Simulation summary

crystal; symmetry; case; theory; result
orthorhombic Hf2SiN; Immm; -; PBEsol+SOC; near-Fermi-level density of states (DOS, window half-width ≈ 0.2 eV) 0.490 states/eV per atom
ScZn5; F-43m; -; DFT-PBEsol; "near-Fermi-level density of states (DOS, window half-width ≈ 0.2 eV) 0.426 states/eV per atom; C11 80.19 GPa; C12 92.67 GPa; C44 40.95 GPa"
tetragonal Mg2Os2P; P4/mbm; -; DFT-PBEsol; "near-Fermi-level density of states (DOS, window half-width ≈ 0.2 eV) 0.256 states/eV per atom; VRH shear modulus G 62.05 GPa; Hill-averaged Young's modulus 164.5 GPa; C11 305.4 GPa; C12 234.6 GPa; C13 58.40 GPa"
tetragonal Cu2PSe4; I-42m; -; PBEsol+D3(BJ); near-Fermi-level density of states (DOS, window half-width ≈ 0.2 eV) 0.830 states/eV per atom
Ti4CN2; I4/mmm; -; SG4; near-Fermi-level density of states (DOS, window half-width ≈ 0.2 eV) 0.586 states/eV per atom
orthorhombic ZrGe; Cmcm; -1.5% (001) biaxial strain; DFT (LDA); "near-Fermi-level density of states (DOS, window half-width ≈ 0.2 eV) 0.317 states/eV per atom; mean carrier speed at the Fermi energy 4.359 10⁵ m/s; energy difference ΔE with respect to the unstrained lattice 6.625 meV atom⁻¹; mean biaxial stress (tension positive) -3.880 GPa"
TiAu5; Cmmm; at 20 GPa; HSEsol; "near-Fermi-level density of states (DOS, window half-width ≈ 0.2 eV) 0.342 states/eV per atom; spin polarization near EF 8.94 %; max. atomic spin moment ms 0.801 μB"
TiSiTaC3; Imm2; -; DFT-HSE06; near-Fermi-level density of states (DOS, window half-width ≈ 0.2 eV) 0.192 states/eV per atom